Relaxed structures from a DFT study of these cases:
- Al on Ga's site with added F near the interface of amorphous HfO2 on amorphous InGaZnO4
- Al on Ga's site near the interface of amorphous HfO2 on amorphous InGaZnO4

They can include metastable forms and reference structures, such as a clean host or a free molecule. Learned potentials proposed many of the starting structures, and made any amorphous part.

A periodic cell (AlGa19Hf40In20O160Zn20), relaxed in r2SCAN:
260
Lattice="11 0 0 0 11 0 0 0 26.3517" pbc="T T T"
O 7.861 1.058 0.065
O 6.041 8.408 0.113
In 1.717 9.326 0.233
O 4.373 5.715 0.437
O 5.174 0.096 0.461
Ga 0.865 4.349 0.715
O 3.428 8.274 0.667
In 9.524 2.173 0.89
O 10.376 5.611 0.89
Zn 5.231 2.031 1.002
O 0.201 7.975 1.122
O 7.617 9.788 1.539
Zn 6.97 7.511 1.598
O 7.171 5.436 1.697
In 4.833 9.575 1.815
O 0.734 10.306 1.848
In 1.872 1.053 1.906
In 9.687 9.575 1.86
O 0.743 2.853 1.982
O 1.839 5.375 1.987
Zn 7.264 0.61 2.074
O 3.651 2.16 2.2
Ga 8.988 5.52 2.231
In 3.631 6.612 2.203
O 8.776 7.463 2.313
O 6.613 2.432 2.371
Ga 0.643 6.777 2.472
O 9.254 0.862 2.646
O 9.215 3.672 2.64
O 5.351 7.757 2.788
O 3.189 10.454 2.825
Zn 2.945 3.786 2.89
Zn 6.188 4.22 2.913
O 1.975 7.836 3.132
O 5.829 10.866 3.392
O 4.502 4.892 3.474
O 10.453 5.938 3.644
Ga 1.605 9.626 3.574
Zn 4.21 0.94 3.72
In 0.091 3.849 3.789
Zn 8.142 2.463 3.862
O 10.322 9.296 3.928
O 1.208 0.627 4.102
In 9.114 7.606 4.52
In 10.177 0.374 4.602
O 1.983 3.995 4.577
O 7.659 5.985 4.551
In 5.78 7.183 4.755
Ga 6.817 10.378 4.833
O 3.662 6.833 4.948
O 6.76 3.281 5.048
O 7.279 8.653 4.991
O 8.149 0.678 5.217
O 10.152 2.639 5.179
O 3.723 1.72 5.407
O 2.058 9.45 5.433
In 3.627 4.821 5.547
Ga 7.249 4.818 5.919
In 2 0.612 6.104
Zn 5.418 2.162 6.059
Ga 2.981 8.022 6.123
O 5.955 0.084 6.321
O 5.63 5.628 6.341
O 9.895 7.519 6.484
O 10.934 10.744 6.516
O 4.736 8.478 6.725
Zn 0.367 8.813 6.786
Ga 10.598 3.036 6.925
Ga 7.717 0.954 7.074
O 0.071 4.75 7.367
O 8.309 4.903 7.435
O 1.801 7.45 7.396
Ga 4.853 10.154 7.476
O 0.954 1.915 7.592
O 3.242 4.539 7.559
Ga 9.771 6.072 7.561
O 6.453 2.23 7.702
Zn 5.524 6.987 7.744
O 3.115 10.723 7.734
O 9.172 2.145 7.768
O 8.454 10.556 8.021
Zn 1.701 5.637 8.098
In 10.369 0.377 8.495
O 7.111 7.305 8.806
O 0.611 9.53 8.839
In 7.793 3.407 8.95
O 5.707 10.424 9.047
Zn 1.951 2.298 9.139
Ga 4.127 4.528 9.248
O 4.509 6.443 9.279
O 10.316 6.62 9.298
In 7.579 9.216 9.279
Ga 2.392 10.004 9.308
Zn 5.439 1.435 9.394
O 3.846 2.675 9.486
O 6.037 4.381 9.943
Ga 10.949 8.278 10.042
O 2.385 5.447 10.083
O 3.731 8.997 10.101
O 2.014 0.48 10.285
O 7.125 1.924 10.31
O 9.899 0.85 10.474
O 9.061 3.95 10.544
In 6.35 6.376 10.545
Ga 3.211 7.192 10.541
O 9.33 8.924 10.592
Ga 9.658 5.672 10.762
O 1.285 2.802 10.913
O 1.462 7.941 11.058
Al 4.987 9.994 11.087
O 4.931 0.747 11.234
O 6.745 9.5 11.207
In 8.053 0.427 11.401
Zn 0.504 0.532 11.549
In 3.264 1.864 11.54
Ga 1.696 4.447 11.603
O 8.185 6.419 11.574
Zn 6.604 3.157 11.757
O 0.018 5.248 11.899
O 4.646 6.789 11.869
O 3.522 3.971 12.021
In 9.758 3.11 12.381
In 8.688 8.446 12.58
O 0.283 9.924 12.618
O 4.397 9.532 12.72
O 7.851 2.051 12.913
Ga 4.455 5.245 12.871
Ga 1.093 8.319 12.968
O 6.171 4.498 13.079
O 10.812 1.565 13.207
O 8.329 10.482 13.225
O 2.693 1.017 13.344
O 2.066 6.686 13.423
O 10.442 7.452 13.361
Zn 5.573 8.294 13.463
O 1.284 3.927 13.551
Zn 7.777 5.738 13.639
O 7.247 7.584 13.755
O 9.422 4.545 13.923
Zn 10.276 10.738 14.015
Hf 0.256 5.676 14.088
Zn 3.356 10.315 14.12
Hf 1.466 2.139 14.439
Hf 7.511 0.933 14.724
O 4.271 5.503 14.694
O 1.913 8.856 14.716
O 5.712 2.252 15.104
Hf 3.014 7.125 15.263
O 4.743 8.198 15.278
Hf 5.678 4.225 15.397
O 0.724 0.325 15.54
O 7.369 5.165 15.579
O 9.031 10.883 15.581
O 8.525 2.364 15.739
O 6.123 10.822 15.743
O 2.932 2.627 15.832
O 1.669 5.642 15.82
O 0.169 2.833 15.91
O 10.219 6.012 15.859
O 3.411 10.702 16.043
Hf 9.196 4.285 16.166
Hf 4.536 1.266 16.522
Hf 10.107 1.197 16.653
Hf 1.342 9.731 16.699
Hf 5.825 9.042 16.768
O 7.519 8.088 16.915
O 2.413 7.854 17.124
O 10.813 8.275 17.106
O 5.414 4.308 17.333
Hf 1.78 3.374 17.44
Hf 0.593 6.415 17.416
O 10.876 4.347 17.642
O 8.301 4.661 17.925
O 5.077 7.408 17.898
O 10.501 10.608 17.893
O 5.849 1.477 18.044
Hf 9.052 8.799 18.121
Hf 6.737 6.13 18.176
O 9.325 2.01 18.337
O 3.471 2.308 18.265
O 2.283 10.272 18.331
O 1.025 1.941 18.546
O 2.106 5.167 18.537
O 5.113 9.919 18.534
O 7.964 10.427 18.601
Hf 3.542 8.508 19.011
Hf 5.215 3.228 19.15
O 8.109 7.223 19.188
Hf 9.81 3.828 19.302
O 10.583 6.138 19.302
Hf 9.637 0.455 19.672
Hf 2.544 0.855 19.664
O 5.826 5.316 19.709
O 1.66 7.791 19.683
Hf 6.298 0.255 19.757
O 9.971 8.896 19.987
O 6.836 2.526 20.166
O 4.547 1.28 20.368
Hf 1.38 5.783 20.356
O 8.608 4.823 20.525
O 0.494 0.193 20.609
O 2.976 9.941 20.612
O 0.431 4.037 20.689
O 4.255 7.607 20.658
O 9.664 2.251 20.789
O 4.158 3.838 20.785
Hf 9.256 6.74 20.894
O 8.086 0.198 20.96
Hf 0.786 9.137 21.035
O 2.257 2.013 21.362
O 5.969 9.926 21.449
Hf 4.667 5.726 21.593
Hf 7.547 3.55 21.738
O 0.159 7.029 21.746
Hf 0.372 2.26 21.875
O 7.888 7.837 21.864
O 2.541 5.936 21.977
Hf 4.116 2.34 22.312
O 6.506 5.205 22.287
Hf 4.166 9.23 22.252
Hf 7.878 9.787 22.408
O 2.067 8.693 22.601
O 10.056 9.564 22.568
O 4.013 0.232 22.835
O 6.153 2.431 22.87
O 8.952 5.644 22.859
O 5.077 7.389 23.091
O 4.141 4.293 23.208
O 8.699 2.905 23.28
O 0.595 0.827 23.448
Hf 1.522 6.962 23.444
O 0.399 3.416 23.517
Hf 7.245 6.722 23.557
O 8.5 0.12 24.025
O 7.241 8.761 24.127
O 3.247 2.128 24.289
Hf 9.673 4.436 24.357
Hf 10.387 10.427 24.372
O 3.951 9.272 24.506
O 6.107 0.311 24.56
Hf 7.291 2.003 24.583
O 0.089 6.031 24.604
O 2.945 6.341 24.699
Hf 4.109 0.249 24.863
O 5.886 5.842 24.886
O 0.599 8.64 24.884
Hf 1.188 2.072 25
Hf 3.99 4.353 25.174
O 8.484 6.346 25.263
Hf 4.574 7.423 25.311
O 8.225 3.61 25.632
O 5.556 3.066 25.728
Hf 7.255 10.031 25.793
O 10.779 0.817 25.919
O 10.734 3.353 25.922
Hf 10.146 7.285 25.867
O 9.288 9.259 25.91
O 2.252 3.693 26.011
O 2.367 0.394 26.11
Zn 6.835 4.835 26.251

A periodic cell (AlGa19Hf40In20O160Zn20, charge +1, net moment 1 μB), relaxed in r2SCAN:
260
Lattice="11 0 0 0 11 0 0 0 26.3517" pbc="T T T"
O 7.872 1.054 0.068
O 6.05 8.411 0.103
In 1.716 9.328 0.237
O 4.389 5.711 0.429
O 5.178 0.096 0.473
Ga 0.878 4.341 0.717
O 3.434 8.278 0.658
In 9.54 2.164 0.888
O 10.391 5.61 0.893
Zn 5.222 2.03 0.985
O 0.202 7.973 1.125
O 7.633 9.781 1.536
Zn 6.979 7.52 1.588
O 7.191 5.45 1.653
In 4.835 9.574 1.821
In 1.883 1.051 1.912
In 9.695 9.552 1.867
O 0.737 10.305 1.861
O 0.743 2.845 1.988
O 1.846 5.366 1.997
Zn 7.256 0.603 2.07
O 3.655 2.17 2.209
Ga 8.998 5.52 2.23
In 3.628 6.615 2.173
O 8.776 7.457 2.33
O 6.586 2.434 2.381
Ga 0.649 6.774 2.478
O 9.216 3.677 2.639
O 9.228 0.893 2.67
Zn 6.149 4.245 2.783
O 5.348 7.748 2.78
O 3.199 10.456 2.841
Zn 2.959 3.796 2.911
O 1.988 7.832 3.134
O 5.848 10.857 3.418
O 4.523 4.913 3.482
Ga 1.617 9.621 3.586
Zn 4.237 0.95 3.716
O 10.462 5.935 3.652
Zn 8.117 2.472 3.826
In 0.096 3.846 3.793
O 10.309 9.293 3.94
O 1.212 0.616 4.109
O 7.653 5.949 4.533
In 9.101 7.595 4.528
In 10.173 0.382 4.595
O 1.994 3.99 4.6
In 5.769 7.12 4.729
Ga 6.815 10.344 4.869
O 3.659 6.81 5.004
O 7.247 8.608 5.014
O 6.822 3.186 5.134
O 10.188 2.641 5.204
O 8.16 0.62 5.262
O 3.733 1.718 5.413
O 2.051 9.431 5.458
In 3.631 4.792 5.588
Ga 7.26 4.78 5.899
In 2.002 0.624 6.097
Zn 5.422 2.139 6.081
Ga 2.982 8.01 6.166
O 5.627 5.562 6.34
O 5.964 0.054 6.378
O 9.892 7.521 6.49
O 10.937 10.745 6.512
O 4.721 8.46 6.794
Zn 0.366 8.804 6.763
Ga 10.609 3.065 6.946
Ga 7.72 0.972 7.084
O 8.317 4.889 7.418
O 1.794 7.446 7.442
O 0.053 4.772 7.455
Ga 4.841 10.136 7.509
O 0.974 1.932 7.617
O 3.259 4.491 7.628
Ga 9.736 6.102 7.601
Zn 5.55 6.935 7.733
O 3.117 10.746 7.74
O 6.418 2.204 7.765
O 9.158 2.174 7.77
Zn 1.718 5.619 8.111
O 8.412 10.62 8.137
In 10.378 0.403 8.446
O 7.197 7.248 8.69
In 7.773 3.455 8.935
O 0.563 9.547 8.855
O 5.666 10.398 9.14
Zn 2.001 2.29 9.164
Ga 4.182 4.538 9.301
O 4.509 6.457 9.302
O 10.232 6.675 9.348
In 7.578 9.155 9.271
Ga 2.336 10.006 9.273
Zn 5.48 1.413 9.429
O 3.929 2.653 9.583
O 6.075 4.478 10.014
O 3.619 8.937 10.042
O 2.394 5.415 10.133
Ga 10.879 8.33 10.078
O 2.12 0.478 10.304
O 7.104 1.951 10.33
O 10.074 0.969 10.408
Ga 3.141 7.157 10.547
O 8.939 3.972 10.636
In 6.33 6.584 10.566
O 9.257 9.04 10.62
Ga 9.599 5.69 10.796
O 1.354 2.786 10.947
Al 4.958 9.828 10.903
O 1.384 7.916 11.079
O 6.408 8.761 11.055
O 4.999 0.582 11.304
In 8.313 0.657 11.375
Zn 0.616 0.596 11.56
In 3.352 1.854 11.583
O 8.173 6.468 11.638
Zn 6.807 3.39 11.726
Ga 1.702 4.435 11.66
O 10.976 5.209 11.909
O 4.532 6.828 11.942
O 3.514 3.95 12.128
In 9.874 3.235 12.472
O 0.209 9.925 12.544
In 8.632 8.471 12.596
O 4.381 9.653 12.651
O 7.949 2.178 12.894
Ga 4.463 5.259 12.902
Ga 1.039 8.323 12.964
O 8 10.5 13.015
O 6.196 4.576 13.14
O 10.802 1.552 13.184
O 2.667 1.009 13.334
Zn 5.542 8.313 13.337
O 2.009 6.683 13.438
O 10.392 7.477 13.391
O 1.182 3.916 13.583
Zn 7.76 5.828 13.743
O 7.208 7.665 13.837
O 9.381 4.611 13.997
Zn 10.323 10.732 13.989
Hf 0.219 5.716 14.149
Zn 3.312 10.306 14.14
Hf 1.449 2.125 14.475
Hf 7.429 0.97 14.621
O 4.256 5.514 14.732
O 1.889 8.886 14.667
O 5.662 2.261 15.043
O 4.699 8.273 15.145
Hf 2.998 7.135 15.245
Hf 5.677 4.234 15.398
O 8.988 10.89 15.374
O 0.689 0.324 15.506
O 8.432 2.362 15.722
O 7.34 5.226 15.688
O 6.101 10.838 15.705
O 2.891 2.627 15.839
O 1.641 5.668 15.818
O 0.096 2.799 15.914
O 10.191 6.022 15.921
O 3.38 10.724 16.044
Hf 9.19 4.268 16.206
Hf 4.538 1.27 16.514
Hf 10.01 1.169 16.578
Hf 5.821 9.026 16.7
Hf 1.317 9.746 16.713
O 7.515 8.087 16.896
O 2.409 7.881 17.091
O 10.814 8.272 17.112
O 5.378 4.246 17.319
Hf 0.602 6.421 17.448
Hf 1.776 3.36 17.481
O 10.89 4.34 17.643
O 5.06 7.38 17.784
O 10.502 10.614 17.813
O 5.857 1.457 18.024
O 8.304 4.618 17.962
Hf 6.754 6.103 18.119
Hf 9.042 8.768 18.119
O 9.341 1.996 18.296
O 3.476 2.276 18.256
O 2.265 10.275 18.332
O 2.119 5.154 18.541
O 5.134 9.887 18.481
O 1.032 1.984 18.648
O 7.99 10.427 18.553
Hf 3.557 8.497 18.983
Hf 5.225 3.206 19.147
O 8.116 7.189 19.165
Hf 9.841 3.792 19.31
O 10.59 6.122 19.309
Hf 9.673 0.432 19.64
O 1.666 7.772 19.648
Hf 6.32 0.238 19.732
Hf 2.566 0.846 19.677
O 5.84 5.295 19.663
O 9.982 8.921 19.959
O 6.852 2.497 20.152
O 4.567 1.266 20.358
Hf 1.394 5.771 20.37
O 8.639 4.787 20.538
O 0.52 0.165 20.601
O 4.279 7.583 20.609
O 3.01 9.917 20.587
O 0.441 4.035 20.716
O 9.697 2.212 20.762
O 4.174 3.826 20.779
O 8.113 0.173 20.919
Hf 9.261 6.704 20.896
Hf 0.799 9.118 21.018
O 2.277 1.994 21.376
O 5.987 9.918 21.421
Hf 4.683 5.719 21.571
Hf 7.542 3.532 21.726
O 0.172 7.027 21.733
O 7.9 7.831 21.84
Hf 0.389 2.238 21.872
O 2.561 5.941 21.976
Hf 4.187 9.226 22.235
Hf 4.132 2.332 22.315
O 6.522 5.201 22.264
Hf 7.902 9.779 22.388
O 2.083 8.69 22.582
O 10.067 9.553 22.56
O 4.034 0.221 22.828
O 6.166 2.416 22.87
O 8.97 5.658 22.857
O 5.087 7.386 23.063
O 4.155 4.285 23.201
O 8.715 2.899 23.253
O 0.61 0.814 23.447
Hf 1.538 6.967 23.445
O 0.413 3.399 23.515
Hf 7.257 6.724 23.541
O 8.512 0.118 24.014
O 7.255 8.759 24.108
O 3.262 2.115 24.288
Hf 9.698 4.42 24.335
Hf 10.398 10.417 24.365
O 3.963 9.263 24.493
O 6.117 0.305 24.57
Hf 7.311 1.991 24.575
O 0.103 6.022 24.594
O 2.957 6.34 24.695
Hf 4.121 0.236 24.86
O 5.892 5.845 24.863
O 0.615 8.63 24.879
Hf 1.203 2.063 25.001
Hf 4.005 4.348 25.168
O 8.489 6.344 25.26
Hf 4.585 7.424 25.297
O 8.25 3.598 25.609
O 5.573 3.067 25.723
Hf 7.274 10.022 25.785
O 10.79 0.808 25.917
O 10.749 3.349 25.921
Hf 10.158 7.272 25.859
O 9.3 9.248 25.901
O 2.268 3.685 26.013
O 2.379 0.387 26.115
Zn 6.883 4.852 26.2

A periodic cell (AlGa19Hf40In20O160Zn20, charge +1, net moment 1 μB), relaxed in r2SCAN:
260
Lattice="11 0 0 0 11 0 0 0 26.3517" pbc="T T T"
O 7.866 1.074 0.077
O 6.029 8.432 0.125
In 1.698 9.358 0.248
O 4.367 5.724 0.409
O 5.169 0.119 0.477
Ga 0.862 4.349 0.729
O 3.414 8.3 0.651
In 9.54 2.164 0.899
O 10.379 5.617 0.866
Zn 5.208 2.049 1
O 0.188 7.976 1.152
O 7.628 9.799 1.548
O 7.172 5.459 1.639
Zn 6.935 7.512 1.608
In 4.836 9.589 1.825
In 1.88 1.077 1.925
In 9.68 9.53 1.895
O 0.728 10.316 1.888
O 0.708 2.843 1.982
O 1.821 5.366 2.035
Zn 7.249 0.616 2.101
In 3.609 6.623 2.138
O 3.644 2.213 2.24
Ga 8.99 5.527 2.189
O 8.733 7.446 2.348
O 6.573 2.445 2.387
Ga 0.645 6.8 2.524
O 9.207 3.697 2.611
O 9.209 0.928 2.708
Zn 6.154 4.253 2.792
O 5.296 7.754 2.803
O 3.21 10.502 2.827
Zn 2.997 3.846 2.979
O 2.007 7.846 3.152
O 5.84 10.865 3.433
O 4.555 4.975 3.498
Ga 1.67 9.648 3.587
Zn 4.248 0.991 3.735
O 10.439 5.939 3.656
Zn 8.149 2.481 3.824
In 0.08 3.852 3.783
O 10.232 9.265 3.964
O 1.208 0.608 4.126
In 9.012 7.562 4.548
In 10.168 0.346 4.614
O 1.971 3.957 4.638
O 7.566 5.884 4.575
In 5.66 6.98 4.726
Ga 6.772 10.268 4.881
O 7.135 8.515 5.017
O 3.57 6.681 5.115
O 10.135 2.643 5.172
O 6.854 3.097 5.159
O 8.159 0.493 5.296
O 2.127 9.452 5.437
O 3.735 1.768 5.451
In 3.544 4.679 5.761
Ga 7.211 4.7 5.941
In 2.017 0.584 6.116
Zn 5.469 2.042 6.106
Ga 2.931 7.982 6.182
O 5.54 5.398 6.423
O 5.914 10.978 6.382
O 9.815 7.499 6.51
O 10.95 10.727 6.535
Zn 0.275 8.795 6.814
Ga 10.6 3.06 6.907
O 4.668 8.354 6.858
Ga 7.781 0.885 7.093
O 8.305 4.831 7.43
O 1.708 7.472 7.437
O 0.988 1.936 7.55
O 0.041 4.763 7.452
Ga 4.81 10.047 7.524
Ga 9.7 6.068 7.614
O 6.498 2.11 7.774
O 9.207 2.123 7.766
O 3.115 4.387 7.848
Zn 5.479 6.82 7.793
O 3.103 10.709 7.797
Zn 1.651 5.709 8.231
O 8.481 10.579 8.183
In 10.442 0.435 8.502
Zn 2.193 2.791 8.746
O 7.162 7.188 8.688
O 0.519 9.525 8.86
In 7.832 3.371 8.955
O 5.712 10.301 9.111
In 7.6 9.09 9.25
Ga 2.307 9.932 9.309
Zn 5.582 1.283 9.4
O 4.067 2.512 9.45
O 4.513 6.289 9.413
O 10.221 6.666 9.367
Ga 4.341 4.401 9.586
O 3.666 8.858 9.974
O 6.226 4.419 10.075
Ga 10.857 8.319 10.108
O 2.108 5.698 10.167
O 7.144 1.875 10.37
O 2.039 0.236 10.507
O 10.031 0.968 10.48
O 1.516 2.856 10.603
O 9.024 3.919 10.589
In 6.383 6.566 10.605
Ga 3.143 7.175 10.625
O 9.235 9.028 10.657
Ga 9.632 5.641 10.811
Al 4.973 9.76 10.886
O 1.381 8.116 11.144
O 6.439 8.731 11.054
O 4.982 0.518 11.221
In 3.252 1.743 11.348
In 8.271 0.528 11.428
Ga 1.721 4.432 11.505
Zn 0.506 0.386 11.595
O 3.717 4.099 11.594
O 8.221 6.424 11.665
Zn 6.799 3.29 11.761
O 10.979 5.079 11.931
O 4.564 6.857 11.977
In 9.853 3.145 12.421
O 4.4 9.604 12.625
In 8.758 8.496 12.695
O 10.932 9.831 12.677
Ga 4.473 5.226 12.828
O 8.006 2.126 12.925
Ga 1.019 8.331 13.018
O 10.997 1.593 13.146
O 6.187 4.521 13.128
O 7.973 10.48 13.14
O 2.873 1.077 13.289
Zn 5.611 8.307 13.327
O 1.56 3.947 13.419
O 2.032 6.705 13.438
O 10.445 7.345 13.387
Zn 7.801 5.793 13.663
O 7.275 7.646 13.828
O 9.457 4.55 13.973
Hf 0.308 5.618 14.105
Zn 3.399 10.33 14.115
Zn 10.463 10.855 14.148
Hf 1.649 2.193 14.395
O 4.223 5.464 14.646
Hf 7.562 0.971 14.715
O 1.913 8.923 14.652
O 5.805 2.275 15.1
O 4.734 8.228 15.138
Hf 3.021 7.127 15.217
Hf 5.667 4.244 15.387
O 0.853 0.384 15.536
O 9.143 10.985 15.506
O 7.349 5.22 15.593
O 8.623 2.413 15.756
O 3.077 2.686 15.799
O 0.314 2.91 15.798
O 1.707 5.601 15.826
O 6.21 10.853 15.761
O 10.264 6.037 15.861
O 3.528 10.698 16.024
Hf 9.17 4.351 16.165
Hf 4.617 1.281 16.514
Hf 10.236 1.318 16.678
Hf 5.794 9.055 16.696
Hf 1.315 9.735 16.712
O 7.49 8.116 16.908
O 2.39 7.871 17.059
O 10.807 8.283 17.101
O 5.417 4.327 17.326
Hf 1.834 3.423 17.38
Hf 0.606 6.424 17.413
O 10.87 4.319 17.623
O 5.033 7.414 17.807
O 10.517 10.629 17.829
O 8.285 4.694 17.935
O 5.878 1.502 18.05
Hf 9.038 8.811 18.107
Hf 6.727 6.154 18.15
O 1.032 1.895 18.34
O 9.334 2.011 18.34
O 3.479 2.341 18.263
O 2.304 10.27 18.3
O 2.108 5.188 18.523
O 5.137 9.919 18.498
O 7.981 10.447 18.593
Hf 3.554 8.518 18.984
Hf 5.226 3.255 19.15
O 8.107 7.243 19.175
Hf 9.805 3.835 19.296
O 10.582 6.146 19.279
Hf 2.551 0.87 19.628
O 1.664 7.804 19.646
Hf 6.305 0.26 19.749
Hf 9.637 0.444 19.657
O 5.817 5.356 19.691
O 9.979 8.947 19.957
O 6.843 2.556 20.172
O 4.553 1.288 20.349
Hf 1.377 5.793 20.346
O 8.613 4.835 20.522
O 0.52 0.213 20.557
O 4.263 7.63 20.628
O 2.986 9.963 20.582
O 0.443 4.035 20.654
O 9.685 2.246 20.775
O 4.168 3.857 20.778
Hf 9.252 6.748 20.88
O 8.087 0.212 20.952
Hf 0.799 9.155 21.005
O 2.26 2.029 21.321
O 5.973 9.94 21.439
Hf 4.667 5.751 21.581
Hf 7.547 3.575 21.748
O 0.159 7.048 21.717
Hf 0.379 2.265 21.87
O 7.903 7.858 21.858
O 2.541 5.96 21.96
Hf 4.168 9.257 22.237
Hf 4.119 2.355 22.299
O 6.503 5.23 22.276
Hf 7.882 9.806 22.408
O 2.066 8.717 22.578
O 10.06 9.59 22.553
O 4.018 0.256 22.828
O 8.95 5.647 22.848
O 6.154 2.45 22.877
O 5.067 7.415 23.07
O 4.135 4.31 23.194
O 8.714 2.905 23.266
O 0.602 0.837 23.441
Hf 1.525 6.986 23.429
O 0.409 3.429 23.506
Hf 7.254 6.742 23.548
O 8.503 0.131 24.03
O 7.234 8.778 24.125
O 3.244 2.147 24.282
Hf 9.684 4.443 24.345
Hf 10.393 10.434 24.367
O 3.953 9.297 24.49
O 6.109 0.323 24.573
Hf 7.305 2.01 24.579
O 0.093 6.048 24.579
O 2.945 6.366 24.683
Hf 4.113 0.268 24.863
O 5.885 5.875 24.864
O 0.609 8.655 24.888
Hf 1.19 2.084 24.998
Hf 3.978 4.363 25.159
O 8.495 6.372 25.247
Hf 4.573 7.451 25.285
O 8.224 3.626 25.604
O 5.546 3.088 25.73
Hf 7.267 10.043 25.801
O 10.789 0.815 25.917
O 10.734 3.356 25.917
Hf 10.16 7.291 25.859
O 9.293 9.261 25.91
O 2.247 3.708 26.016
O 2.374 0.419 26.125
Zn 6.833 4.844 26.201
